crystal; space group; functional; result
CdZnIn4O8; R3m; r2SCAN meta-GGA; "energy above the convex hull 50 meV per atom; cohesive energy of the solid 4.18 eV/atom; density ρ 6.84 g/cm3"
Sc4PtCu2Al; No. 166; r2SCAN meta-GGA; "V_zz(Cu) 1.19 ×10²¹ V/m²; electric field gradient asymmetry η at the copper nucleus 0.00; size of the Cu NMR quadrupolar coupling C_Q 6.36 MHz; Cu NQR frequency ν_NQR (highest line) 3.18 MHz; V_zz(Al) -0.82 ×10²¹ V/m²; electric field gradient asymmetry η at the aluminum nucleus 0.00"
Ce2Cl5F2; No. 65; r²SCAN+U; "5d-projected electron count per Ce site in the occupied bands 1.3; centroid of the occupied Ce 5d PDOS (E_VBM = 0) -3.33 eV; 4f-projected electron count per Ce site in the occupied bands 0.9; centroid of the occupied Ce 4f PDOS (E_VBM = 0) -0.90 eV; 3p-projected electron count per Cl site in the occupied bands 5.3; centroid of the occupied Cl 3p PDOS (E_VBM = 0) -2.01 eV"
LiLuCu2As2; No. 164; r2SCAN meta-GGA; "plasma frequency 1.46 eV; rms Fermi velocity ⟨v_F²⟩^(1/2) 5.50 ×10⁵ m/s; ρλ 132 ×10⁻¹⁶ Ω m²; minimum plasma energy ħω_p 1.45 eV; largest intraband plasma frequency 1.48 eV; ρλ product along the best axis 129 ×10⁻¹⁶ Ω m²"